First-principles data

Formula & Symmetry & System & Theory & Remark & Result \\
\hline
C2Cl4S2 & P21/c & - & rVV10 & - & lowest q = 0 optical phonon frequency ν_opt (minus sign if imaginary) 13.41 cm-1 \\
HfAlC2 & P4/mmm, #123 & ε_[001] = +2.4%, uniaxial & vdW-DF-cx & - & V/N 11.5 Å³/atom \\
LiBa4B3N6 & Im-3m, #229 & - & r²SCAN+SOC & - & computed smallest valence-to-conduction band gap at the same k-point 2.897 eV \\
Al3PAsSb & C222 & -3% uniaxial strain along [010], other dimensions held & B3PW91 & - & computed smallest valence-to-conduction band gap at the same k-point 2.194 eV \\
full-Heusler TaRu2Al & - & - & LDA & - & ΔHf -0.71 eV per atom \\
TaIrRhZn & I-4m2, #119 & - & PBEsol & - & direction-averaged resistivity scaling figure of merit (ρ0λ) 12.78 10⁻¹⁶ Ω m²; product of resistivity and electron mean free path in the ab plane 36.93 10⁻¹⁶ Ω m²; bulk resistivity × MFP, c direction 5.536 10⁻¹⁶ Ω m²; Poisson's ratio νH in the Hill approximation 0.331; longitudinal sound velocity vl (polycrystalline) 5.022 km s⁻¹; transverse sound velocity vt of the polycrystalline aggregate 2.525 km s⁻¹ \\
vacancy-ordered double perovskite Cs2SnBr6 & - & - & PBEsol & - & lowest q = 0 optical phonon frequency ν_opt (minus sign if imaginary) 30.24 cm-1; birefringence n∥ − n⊥ relative to the optic axis 0.000 \\
γ-Ba4Ta2O9 & P6_3/m, #176 & - & HSE06 & - & computed bandgap energy 5.60 eV \\
half-Heusler TiCoAs & - & external pressure of 12 GPa & SCAN & - & computed smallest valence-to-conduction band gap at the same k-point 2.475 eV \\
Be4S3O & P-43m, #215 & - & r²SCAN & - & one-third of the trace of the high-frequency dielectric tensor 4.793; static refractive index n(0) averaged over directions 2.189; birefringence n∥ − n⊥ relative to the optic axis 0.000 \\
Hf2S & P-3m1, #164 & - & r²SCAN & - & electrical resistivity at 300 K 22.6 uOhm cm \\
ordered Mg0.2Cd0.4Hg0.4Te & I-4m2, #119 & - & r²SCAN+SOC & - & computed bandgap energy 0.42 eV \\
cubic MgO2 & - & biaxial ε∥ = -3%, (001) plane & LAK & - & V/N 9.1 Å³/atom \\
Mg2Ti4CN & P-3m1, #164 & - & MACE-MPA-0 (machine-learned potential) & without LO-TO splitting & highest-frequency Γ mode without LO–TO splitting 552 cm-1 \\
Mo5Sn & P2/m, #10 & - & r²SCAN & - & density of states within about 0.4 eV of the Fermi energy 0.802 states/eV per atom; maximum phonon frequency at Γ (simulation cell) 270.4 cm-1 \\
YCu2P2 & P-3m1, #164 & - & PET-MAD-S 1.6 (machine-learned potential) & - & B0 101 GPa \\